First-principles data

formula & space group & functional & result \\
\hline
Ca2LaNbO6 & R3 & DFT (r2SCAN) & energy of formation -3.31 eV/atom \\
orthorhombic Pd₄Ge & #65 & DFT (r2SCAN) & plasma frequency 5.21 eV; rms Fermi velocity 6.66 ×10⁵ m/s; resistivity times mean free path 12.5 ×10⁻¹⁶ Ω m²; lowest plasma frequency 4.54 eV; highest plasma frequency 5.73 eV; resistivity times mean free path along best axis 10.7 ×10⁻¹⁶ Ω m² \\
tetragonal CuNi₁₄W & #123 & DFT (r2SCAN) & net spin moment (with spin-orbit coupling) 7.10 μB per formula unit \\
hexagonal Cu₄Mn₃Ge₂ & #189 & DFT (r2SCAN) & elastic constant (C11) 195 GPa; elastic constant (C12) 82.5 GPa; elastic constant (C13) 89.6 GPa; elastic constant (C33) 147 GPa; elastic constant (C44) 72.2 GPa \\